Calculations on B substituting for the Si atom at a dangling-bond site (three Si back bonds) near the Si2N2O/Si(001) interface (at a depth of 1.0 Å in the Si from interface 2) with DFT (r2SCAN) (remark: one site in one model; shallow levels aren't counted) yield an equilibrium trap charge state with EF at Ev of Si of 0.00 e and a stable charge state with the Fermi level at the conduction band minimum of Si of -1 e.
With hybrid DFT (HSE06), we obtain for H interstitial near the interfaces of HfO2 on SiO2 on Si(001) (d = 1.4 Å into a-SiO2 from interface #1, Si(001) (upper face)/SiO2, CN = 2 (to Si) for q = +1, CN = 1 (to Si) for q = -1) (remark: one site in one model; shallow levels aren't counted; its rebonding leaves an atom further out short of a bond; its depth differs with its charge) an equilibrium trap charge state with EF at Ev of Si of 1 e and a stable charge state with the Fermi level at the conduction band minimum of Si of -1 e.
With hybrid DFT (HSE06), we obtain for In substituting for Si near the interface between Si3N4 and Si(001) (at a depth of 3.9 Å in the Si from interface 1) (remark: one site in one model; shallow levels aren't counted) an equilibrium trap charge state with EF at Ev of Si of 1 e and a stable charge state with the Fermi level at the conduction band minimum of Si of -1 e.
Calculations on a Si vacancy defect near the (001) Si/HfO2 interface (1.6 Å into the Si from interface 2, the lower (001) face of Si against HfO2, at a site bonded to 4 Si) with hybrid DFT (HSE06) (remark: one site in one model; shallow levels aren't counted; the defect moves or rebonds away from this site; includes a wider rearrangement of the stack; a charge may be bound only by the small cell) yield an equilibrium trap charge state with EF at Ev of Si of 2 e and a stable charge state with the Fermi level at the conduction band minimum of Si of -2 e.
With HISS, we obtain for H-decorated P_Si near the interface of SiO2 on Si(001), interface model 3 (at a depth of 3.4 Å in the Si from interface 1) (remark: one site in one model; shallow levels aren't counted) an equilibrium trap charge state with EF at Ev of Si of 2 e and a stable charge state with the Fermi level at the conduction band minimum of Si of 0.00 e.
Calculations on H interstitial near the interfaces of ZrO2 on SiO2 on Si(001) (1.4 Å deep in a-ZrO2 from interface 3, the 2nd SiO2/ZrO2 interface, bonded to 1 O at q = +1, to 2 Zr at q = -1) with HISS (remark: one site in one model; shallow levels aren't counted) yield an equilibrium trap charge state with EF at Ev of Si of 1 e and a stable charge state with the Fermi level at the conduction band minimum of Si of -1 e.
With hybrid DFT (HSE06), we obtain for a Si vacancy near the interface of Al2O3 on Si(001) (8.6 Å into the Si from interface 2, the lower (001) face of Si against Al2O3, at a site bonded to 4 Si) (remark: one site in one model; shallow levels aren't counted; a nearby site is lower; a lower state of another sort isn't counted; a broken-symmetry spin state) an equilibrium trap charge state with EF at Ev of Si of 1 e and a stable charge state with the Fermi level at the conduction band minimum of Si of -2 e.
Calculations on substitutional Au on the Si site with added H near the Si4O5N2/Si(001) interface (at a depth of 3.4 Å in the Si from interface 1) with HISS (remark: one site in one model; shallow levels aren't counted) yield an equilibrium trap charge state with EF at Ev of Si of 1 e and a stable charge state with the Fermi level at the conduction band minimum of Si of -1 e.